Q: What does HSE12s give for CaNiAuSi$_{2}$ (I$\bar{4}$m2)?
A: The min. optical phonon freq. at Γ (imag. as negative) is 87.89 cm^-1.